TaN [P-6m2], Cl migration by the interstitial mechanism, at rest Cl takes a site of N and pushes that atom out | r2SCAN+rVV10 on rescaled r2SCAN geometries (remark: not checked against measurements; the small cell strains the interstitial, raising its energy; the small cell strains the saddle, raising its energy; a lower path may have been missed; reaching this path from the most stable site may cost more) | [001] migration barrier ΔE_mig without zero-point vibrational energy (ZPVE) 4.11 eV | migration energy E_m along [001] including r2SCAN ZPE 4.10 eV